Relaxed structures from a DFT study of Zn on Hf's site near the interface of amorphous HfO2 on amorphous InGaZn4O7

They can include metastable forms and reference structures, such as a clean host or a free molecule. Learned potentials proposed many of the starting structures, and made any amorphous part.

A periodic cell (Ga22Hf79In22O314Zn89, charge -2), relaxed in HSE06:
526
Lattice="11 11 0 -11 11 0 0 0 26.5684" pbc="T T T"
O 4.383 8.249 0.058
O -6.622 8.628 0.134
O -0.166 7.094 0.525
O -0.037 18.115 0.537
O 2.951 17.496 0.648
Zn 2.493 8.43 0.741
In 1.49 13.514 0.835
In 1.457 2.514 0.865
O -4.258 8.964 0.939
O -1.309 9.513 0.892
O -1.286 20.483 0.862
O 6.71 8.926 0.976
Zn 0.077 10.862 1.016
O 2.529 6.531 1.144
Zn -3.684 7.093 1.11
Zn -3.618 18.089 1.1
Zn 0.172 21.764 1.051
O -4.867 16.588 1.23
O -4.842 5.508 1.312
Zn 4.486 6.603 1.448
O 1.786 10.033 1.427
Zn 5.881 12.712 1.379
O 1.313 15.476 1.449
O 1.097 4.416 1.483
Zn -8.128 8.384 1.451
In 7.974 10.478 1.528
O 5.09 10.901 1.487
O -5.837 11.003 1.514
Zn -5.145 12.842 1.491
O -9.126 9.979 1.555
In -3.047 10.512 1.572
O -0.121 1.529 2.031
O -0.166 12.641 2.001
Zn 4.421 17.029 1.954
Zn -0.839 7.942 2.189
Zn 3.267 11.009 2.17
Zn -7.669 11.109 2.194
O 7.837 12.421 2.187
Zn -0.811 18.907 2.174
O -3.21 12.438 2.277
Zn -5.479 9.174 2.529
O 2.609 12.842 2.476
O -8.371 12.928 2.499
Zn 5.516 9.211 2.623
O 5.412 14.133 2.594
Ga -1.686 2.328 2.747
O -2.124 4.084 2.658
Zn -4.096 4.311 2.687
O -5.657 14.267 2.652
O -2.197 15.142 2.698
Zn -4.224 15.505 2.727
Zn 1.692 5.703 2.785
O -2.586 7.233 2.78
Ga -1.743 13.394 2.754
O -2.551 18.234 2.778
O -6.752 7.795 2.874
O 4.625 7.627 3.061
Zn 1.488 16.167 3.199
O 0.113 6.592 3.591
O -3.939 9.953 3.591
O 7.108 10.018 3.588
O 3.477 16.398 3.603
Zn 1.024 1.737 3.704
Zn 0.96 12.857 3.707
In 3.736 14.184 3.721
O 0.119 17.482 3.662
O -0.72 9.195 3.945
In -7.286 14.236 3.861
O -0.738 20.147 3.918
O 3.19 5.334 3.974
O 4.032 10.513 3.983
O -6.987 10.555 4.023
In -1.925 5.668 4.067
In -1.968 16.694 4.135
Zn -2.773 8.63 4.389
Zn 8.232 8.653 4.375
Zn -5.189 11.232 4.427
Zn 5.804 11.259 4.417
O 1.729 14.53 4.426
O -1.035 1.871 4.483
O -1.048 12.894 4.486
O -3.907 4.854 4.6
Ga 3.774 7.013 4.563
Ga 3.64 18.032 4.587
O 2.202 19.31 4.569
O 2.269 8.288 4.668
Zn -0.873 10.958 4.721
O -3.936 15.929 4.654
Ga 0.447 7.958 4.777
Zn 10.195 10.926 4.759
Ga 0.411 18.935 4.769
O 1.952 2.908 5.052
O -9.734 11.202 5.085
O 1.326 11.312 5.097
O -5.881 13.05 5.055
O 4.994 13.059 5.067
Ga -8.266 9.996 5.157
Ga 2.777 10.006 5.173
Zn -4.598 14.385 5.513
Zn 6.349 14.362 5.495
O -2.723 7.162 5.652
O -5.947 7.388 5.703
O -2.707 18.214 5.67
O -0.925 4.928 5.781
Zn 1.077 4.539 5.893
O 4.979 7.309 5.924
Zn 1.049 15.685 5.907
O -0.955 15.969 5.869
Zn -4.466 6.14 6.039
Zn -1.436 3.035 6.097
O -2.075 10.469 6.145
Zn -1.418 14.064 6.106
O 9.01 10.484 6.206
Zn -4.457 17.157 6.158
O 2.395 17.067 6.277
O -4.965 10.838 6.423
O 6.069 10.849 6.384
Ga 1.381 1.549 6.474
O 2.158 5.934 6.619
O 0.036 7.937 6.563
O 0.121 18.931 6.576
Ga 1.218 12.347 6.653
O 7.758 13.435 6.739
Zn -5.649 8.988 6.761
Zn 5.366 8.994 6.81
Zn -6.265 12.341 6.797
Zn 4.677 12.251 6.801
O -3.201 13.44 6.774
O -7.728 9.494 6.883
O 3.423 9.699 6.884
O 0.465 13.984 6.92
O -5.638 15.482 6.939
O 5.387 15.53 6.896
Ga -3.305 11.529 6.977
Ga 7.722 11.527 6.958
O 0.315 2.937 7.069
In -1.517 6.527 7.273
In -1.519 17.614 7.329
Zn -0.822 9.564 7.362
O -8.065 12.185 7.419
Zn -0.667 20.614 7.393
Zn 3.717 5.293 7.521
O 2.858 12.222 7.469
Zn 3.726 16.297 7.495
Zn 2.037 18.665 7.546
O -10.535 11.239 7.683
O 0.186 11.261 7.731
Zn 1.8 7.445 7.762
O -3.327 5.514 8.004
O -3.369 16.572 8.003
O -4.65 8.346 8.363
O 6.374 8.376 8.414
Ga -8.434 10.514 8.419
In 6.611 14.659 8.418
Ga 2.676 10.453 8.477
O -5.701 13.032 8.548
O 5.273 13.026 8.51
In -4.396 14.679 8.46
Zn 0.653 3.924 8.748
O -0.292 5.635 8.741
Zn 0.656 14.901 8.711
O -0.332 16.573 8.738
O -1.555 19.421 8.739
O -1.591 8.407 8.769
O 1.5 9.042 8.848
O -3.276 11.265 8.781
O 7.721 11.295 8.766
O 2.618 15.161 8.907
O 3.536 17.886 8.854
O 1.524 20.03 8.9
O 2.614 4.121 9.007
O 3.528 6.889 8.955
Zn -7.648 13.341 9.228
Zn 3.337 13.363 9.201
Ga 0.273 0.97 9.368
Zn -6.38 8.393 9.458
Zn 4.644 8.367 9.522
Ga 0.269 11.923 9.453
In -4.262 6.473 9.587
O -6.84 10.272 9.57
O 4.21 10.262 9.622
Zn -5.269 11.511 9.63
Zn 5.764 11.547 9.638
In -4.258 17.485 9.644
O -0.348 2.597 9.82
In -3.283 9.343 9.803
In 7.757 9.372 9.787
O -0.269 13.597 9.815
O 2.057 11.735 9.858
O -8.945 11.805 9.869
O 5.366 15.908 10.033
O -5.605 15.9 10.079
In -0.052 8.959 10.296
O 10.153 10.893 10.331
In -0.024 19.957 10.303
O -0.858 10.886 10.409
Zn 8.301 12.383 10.419
O -3.6 14.135 10.429
O 7.375 14.135 10.408
In 3.343 5.485 10.503
Ga -0.738 5.955 10.467
Zn -2.755 12.353 10.452
In 3.321 16.516 10.453
Ga -0.719 16.933 10.469
O -4.942 7.994 10.85
O -2.582 6.137 10.882
O 6.068 7.994 10.908
O -2.56 17.139 10.895
O 4.074 13.107 11.037
O 0.509 7.148 11.088
O -4.097 10.976 11.106
O 6.941 10.993 11.098
O -6.894 13.086 11.072
O 0.513 18.129 11.099
Zn -5.403 14.338 11.389
Zn 5.574 14.361 11.356
O -2.069 8.878 11.5
In -7.677 10.982 11.514
In 3.332 10.986 11.539
O -2.04 19.884 11.481
Zn -2.571 4.282 11.63
O -0.576 4.573 11.701
Zn -2.567 15.29 11.655
O -0.574 15.561 11.716
Zn -0.218 2.635 11.76
Zn -0.237 13.63 11.772
O -9.408 9.808 11.947
O 1.603 9.801 11.946
O 2.3 4.604 12.118
O 3.715 6.9 12.127
O 2.305 15.614 12.075
O 3.711 17.915 12.073
Zn 2.058 7.949 12.177
Zn 9.452 10.643 12.209
Zn 2.058 18.958 12.177
Zn -1.582 10.623 12.253
O -1.918 12.602 12.306
O 9.095 12.608 12.294
Zn -8.24 13.669 12.405
Zn 2.746 13.683 12.394
Zn -2.706 7.395 12.549
Ga -5.83 7.954 12.551
Ga 5.164 7.955 12.611
O -6.298 9.735 12.577
O 4.713 9.749 12.601
Zn -2.694 18.416 12.554
Zn 6.382 10.789 12.934
O 1.026 1.843 12.972
Zn -4.644 10.79 12.952
O 1.02 12.841 12.975
Zn 0.563 5.447 13.07
Zn 0.549 16.465 13.077
O -5.851 15.016 13.19
O 5.144 15.023 13.166
O -4.467 7.043 13.424
O 6.555 7.036 13.444
O 3.718 11.955 13.449
O -7.276 11.93 13.467
O -2.824 4.109 13.554
O -2.818 15.105 13.575
Zn 3.477 16.119 13.624
Zn 3.487 5.113 13.651
Zn -9.951 10.869 13.694
Zn 1.047 10.865 13.697
O 1.38 7.125 13.787
O -4.461 12.624 13.79
O 6.542 12.627 13.777
O 1.395 18.127 13.788
O -1.462 6.668 13.886
O -0.8 9.98 13.893
Ga -2.732 13.275 13.874
Ga 8.271 13.28 13.856
O -1.449 17.666 13.892
O -0.802 20.982 13.866
Zn -4.513 5.096 13.976
Zn -4.508 16.094 13.99
Zn -0.266 8.124 14.341
O -3.837 9.605 14.295
O 7.165 9.597 14.281
Zn -0.253 19.132 14.337
O 2.954 3.193 14.413
O 2.95 14.21 14.399
O -0.078 4.271 14.631
Zn -6.935 10.264 14.611
Zn 4.071 10.272 14.606
O -0.073 15.272 14.642
O -6.492 8.221 14.745
O 4.512 8.202 14.723
Hf -6.198 13.236 14.69
Hf 4.806 13.249 14.67
O -8.825 9.725 14.903
O 2.185 9.731 14.897
Hf 1.127 2.693 14.978
Hf 1.133 13.694 14.984
O -1.701 12.534 15.198
O 9.302 12.538 15.181
Hf -1.725 5.264 15.347
Hf 2.57 7.715 15.424
Hf -2.259 10.332 15.392
Hf 8.737 10.339 15.363
Hf -1.726 16.26 15.358
O 3.103 16.763 15.444
Hf 2.575 18.72 15.437
O 3.089 5.757 15.461
Hf 6.506 7.848 15.539
Hf -4.495 7.86 15.53
O -3.737 5.904 15.61
O -10.03 11.859 15.587
O 0.973 11.861 15.6
O -3.735 16.897 15.629
O -6.233 11.697 16.031
O 4.764 11.701 16.007
O 5.1 14.775 16.036
O -2.528 8.353 16.113
O -5.909 14.767 16.057
O -2.534 19.356 16.106
O -2.811 3.768 16.23
O 0.639 7.959 16.16
O -2.813 14.766 16.246
O 0.639 18.949 16.164
O 7.525 11.475 16.529
O -0.757 10.004 16.644
O -3.468 11.468 16.559
O -0.759 21.002 16.606
O 1.805 3.312 16.803
O 1.828 14.314 16.806
Hf -9.704 10.282 16.864
Hf 1.301 10.274 16.872
O -5.613 6.577 17.015
O 5.381 6.58 17.017
O -5.125 9.11 17.014
O 5.863 9.115 17.003
Hf 3.368 4.619 17.143
O -1.181 6.03 17.122
Hf 3.382 15.634 17.125
O -1.186 17.035 17.135
O -8.109 8.774 17.205
O 2.891 8.771 17.185
Hf -2.282 13.076 17.245
Hf 8.719 13.072 17.226
Hf -4.402 4.724 17.375
Hf -4.416 15.712 17.389
Hf -0.901 8.033 17.48
Hf -0.918 19.045 17.459
Hf -5.156 11.081 17.68
Hf 5.838 11.081 17.657
O -0.766 3.514 18.064
O -9.071 11.705 18.07
O 1.929 11.699 18.082
O -0.754 14.515 18.051
Hf -6.524 7.93 18.186
Hf 4.46 7.929 18.183
O -0.854 1.035 18.283
O 2.963 6.22 18.31
O -0.858 12.039 18.309
O -3.773 13.863 18.342
O 7.236 13.872 18.327
O 2.979 17.228 18.313
Hf 0.893 2.307 18.51
Hf 0.898 13.308 18.512
O -6.127 15.266 18.517
O 4.883 15.268 18.493
O 0.299 20.406 18.636
O -3.315 5.814 18.741
O 0.333 9.378 18.657
O -3.326 16.805 18.749
O -2.258 8.662 18.915
O 4.704 9.894 18.945
O -2.267 19.661 18.907
O -6.267 9.877 18.968
O -3.511 11.298 19.018
O 7.496 11.301 18.983
O 2.312 3.799 19.189
Hf -1.442 5.104 19.198
O -5.925 12.482 19.216
O 5.075 12.493 19.188
O 2.316 14.801 19.203
Hf -1.455 16.096 19.192
O 0.27 6.838 19.331
O 0.316 17.871 19.329
Hf -1.654 10.604 19.576
Hf 9.353 10.599 19.561
O -5.368 7.418 19.829
O 5.642 7.463 19.806
Hf 1.838 5.658 20.093
Hf -6.829 14.23 20.116
Hf 4.182 14.226 20.08
Hf 1.842 16.671 20.09
Hf -3.343 7.682 20.298
Hf 7.657 7.686 20.302
Hf 7.202 12.986 20.309
O -2.358 3.635 20.381
Hf 1.061 8.746 20.393
Hf -3.81 12.987 20.351
O -2.348 14.622 20.361
Hf 1.063 19.757 20.351
O 0.63 1.997 20.514
O -8.613 10.299 20.548
Hf 4.338 10.97 20.542
O 0.621 12.999 20.512
O 2.755 7.554 20.568
O 2.382 10.292 20.585
Hf -6.659 10.964 20.553
O 2.75 18.562 20.622
O -0.054 4.661 20.727
O -0.055 15.678 20.718
O 8.98 12.12 20.828
O -2.023 6.398 20.944
O -2.027 12.111 20.861
O -2.009 17.401 20.926
O -0.123 21.334 21.041
O -0.134 10.329 21.058
O -5.131 14.392 21.135
O 5.887 14.404 21.101
O 3.515 4.957 21.203
O -7.688 12.653 21.182
O 3.313 12.662 21.157
O 3.571 15.991 21.181
O -2.667 9.493 21.268
O 8.364 9.511 21.263
O -4.86 11.501 21.434
O 6.151 11.512 21.382
Hf -0.993 2.731 21.566
Hf 4.685 7.394 21.639
Hf -0.997 13.733 21.57
Hf -6.317 7.361 21.66
Hf -9.432 11.695 21.83
Hf 1.566 11.71 21.83
O -6.311 9.427 21.881
O 4.695 9.457 21.889
O -0.017 18.978 22.038
O -0.029 7.974 22.088
O -4.314 7.97 22.16
O 6.703 8.019 22.152
O 1.371 5.935 22.34
O 1.412 16.931 22.31
O 5.785 5.876 22.443
Hf -0.785 5.894 22.486
Hf -0.777 16.902 22.467
O -5.283 5.857 22.645
O -3.179 13.551 22.642
Hf -4.451 10.027 22.73
Hf 6.568 10.063 22.712
O 7.833 13.507 22.661
Hf -1.15 9.832 22.831
Hf -1.122 20.845 22.829
O -0.158 1.165 22.929
O -0.151 12.178 22.93
O 1.735 3.308 23.04
O -9.366 9.728 22.994
O 1.617 9.696 23.038
O 1.751 14.273 22.96
Hf 6.537 15.04 22.974
Hf -4.486 15.103 23.01
Hf 2.983 15.68 23.145
O -0.729 3.934 23.183
Hf 2.948 4.743 23.2
O -0.69 14.947 23.181
O 3.521 7.217 23.272
O -2.76 5.462 23.45
O -2.705 16.478 23.44
O 3.569 18.273 23.356
Hf 1.552 18.711 23.438
Hf 1.552 7.685 23.541
O -2.748 10.872 23.518
O 8.281 10.864 23.546
O 4.618 14.448 23.632
O -6.4 14.504 23.649
O -2.185 8.231 23.749
O -2.085 19.218 23.729
O -8.647 12.001 23.77
O 2.361 11.995 23.759
Hf -3.916 7.058 24.089
O 5.707 11.605 24.143
Hf -3.872 18.078 24.066
O -5.286 11.578 24.228
Hf 0.534 2.463 24.495
O -0.085 6.702 24.48
O -4.987 8.871 24.506
O 6.156 8.913 24.487
Hf 0.55 13.492 24.474
O -0.003 17.717 24.47
Hf -3.243 12.488 24.636
O -0.33 9.738 24.731
Hf 7.722 12.458 24.66
O -0.218 20.686 24.724
Hf 4.079 12.812 24.823
Zn -1.884 4.09 24.881
Hf -6.952 12.898 24.863
Zn -1.866 15.116 24.874
O 2.485 16.669 24.865
O 2.479 5.729 24.956
O 5.739 5.934 25.031
Hf -9.161 10.441 24.98
Hf 1.762 10.452 24.977
O -3.802 14.52 24.966
O 7.161 14.537 24.967
O -1.487 2.058 25.098
O -1.455 13.094 25.067
Zn 4.117 6.998 25.175
O -5.423 6.097 25.257
O 2.149 19.419 25.26
O 1.927 8.456 25.377
Hf -7.089 7.178 25.467
O 2.393 2.885 25.623
Hf -1.185 8.113 25.628
O 2.413 13.88 25.582
Hf -1.119 19.1 25.618
O -0.038 4.087 25.704
O 3.651 10.894 25.7
O -7.346 11.028 25.749
O -0.01 15.115 25.723
O -2.861 7.048 25.902
O -2.803 18.072 25.895
O 0.817 0.868 26.049
O 0.786 11.926 26.024
Hf 5.487 9.975 26.103
Hf -5.451 10.191 26.069
Zn -5.096 15.384 26.233
O -3.692 11.336 26.276
O 7.193 11.274 26.268
Zn 5.879 15.366 26.252
Hf 1.034 5.642 26.402
O -5.882 13.578 26.383
O 5.098 13.553 26.357
Hf 1.103 16.643 26.384
